{"formula": "NiAs-type AlAs", "xc": "PW91", "density of states within about 0.2 eV of the Fermi level [states/eV per atom]": 0.210, "mean Fermi velocity [10⁵ m/s]": 6.438}
{"formula": "monoclinic Zn₆GaAl₃O₁₂", "sg": "#8", "case": "+2% [001] uniaxial strain, lateral dimensions fixed", "xc": "GGA-PBE", "hole mass (harmonic mean over directions) [m_e]": 1.147, "energy relative to the unstrained cell [meV/atom]": 3.003, "uniaxial stress, positive in tension [GPa]": 4.296}
{"formula": "orthorhombic BaNiF₄", "sg": "#36", "xc": "GGA-PBEsol", "remark": "doubtful", "mean electron mass [electron masses]": 1.66}
{"formula": "trigonal InScN₂", "sg": "#156", "xc": "GW (G0W0@LDA)", "theoretical smallest direct gap [eV]": 2.308}
{"formula": "PbMg2SeTe2", "sg": "Imm2", "case": "+2% uniaxial strain along [010]", "xc": "SCAN", "energy relative to the unstrained cell [meV/atom]": 0.860, "uniaxial stress, positive in tension [GPa]": 0.391}
{"formula": "trigonal Cd₂SSe", "sg": "#156", "case": "P3m1 configuration, 12% heteroatomic pairs", "xc": "PBE+D3(BJ)", "remark": "doubtful: it includes the strain energy of another functional's geometry", "energy relative to the P3m1 order with 25% unlike pairs [meV/atom]": -0.292}
{"formula": "tetragonal Ni₉Al₃C", "sg": "#123", "case": "(001) biaxial strain, ε = +1.2%", "xc": "GGA-PBE", "volume [Å³ per atom]": 11.2}
{"formula": "trigonal YI", "sg": "#164", "xc": "vdW-DF-cx", "remark": "without LO-TO splitting", "top optical phonon [cm⁻¹]": 205}